Calculated properties

Within HSE06 on r2SCAN+rVV10 geometries, 6-layer WS₂ in the AbA CaC AbA BcB AbA BcB stacking sequence (stacking written from the bottom layer up, anion sites capitalized) (remark: not checked against measurements) is found to have a mean electrostatic potential at layer 2's atoms minus layer 1's (from the bottom) of 53.9 mV, a mean electrostatic potential at layer 3's atoms minus layer 2's (from the bottom) of -48.8 mV, a mean electrostatic potential at layer 4's atoms minus layer 3's (from the bottom) of -49.0 mV, a mean electrostatic potential at layer 5's atoms minus layer 4's (from the bottom) of 48.3 mV and a mean electrostatic potential at layer 6's atoms minus layer 5's (from the bottom) of -54.0 mV.
Within r2SCAN+rVV10, a 6-layer stack of WSe2 in AbA BcB AbA CaC AbA BcB stacking (sites lettered from the bottom, anions in capitals) (remark: not checked against measurements) is found to have a mean electrostatic potential at layer 2's atoms minus layer 1's (from the bottom) of -38.9 mV, an electron transfer upward from layer 1 to layer 2 of 1.37 ×10¹² cm⁻², a mean electrostatic potential at layer 3's atoms minus layer 2's (from the bottom) of 48.2 mV, an electron transfer upward from layer 2 to layer 3 of -1.48 ×10¹² cm⁻², a mean electrostatic potential at layer 4's atoms minus layer 3's (from the bottom) of 48.4 mV and an electron transfer upward from layer 3 to layer 4 of -1.49 ×10¹² cm⁻².
Within r2SCAN+rVV10, MoS₂, 6 layers, stacked AbA BcB CaC BcB CaC AbA (stacking written from the bottom layer up, anion sites capitalized) (remark: not checked against measurements) is found to have a mean electrostatic potential at layer 2's atoms minus layer 1's (from the bottom) of -46.8 mV, an electron transfer upward from layer 1 to layer 2 of 1.67 ×10¹² cm⁻², a mean electrostatic potential at layer 3's atoms minus layer 2's (from the bottom) of -54.7 mV, an electron transfer upward from layer 2 to layer 3 of 1.77 ×10¹² cm⁻², a mean electrostatic potential at layer 4's atoms minus layer 3's (from the bottom) of 54.2 mV and an electron transfer upward from layer 3 to layer 4 of -1.80 ×10¹² cm⁻².
a 6-layer stack of BN in Ab Bc Ca Bc Ca Ab stacking (stacking written from the bottom layer up, anion sites capitalized) was studied in optB86b-vdW (remark: not checked against measurements), where its mean electrostatic potential at layer 2's atoms minus layer 1's (from the bottom) equals 163.2 mV, its mean electrostatic potential at layer 3's atoms minus layer 2's (from the bottom) equals 141.1 mV, its mean electrostatic potential at layer 4's atoms minus layer 3's (from the bottom) equals -134.7 mV, its mean electrostatic potential at layer 5's atoms minus layer 4's (from the bottom) equals 139.3 mV and its mean electrostatic potential at layer 6's atoms minus layer 5's (from the bottom) equals 117.8 mV.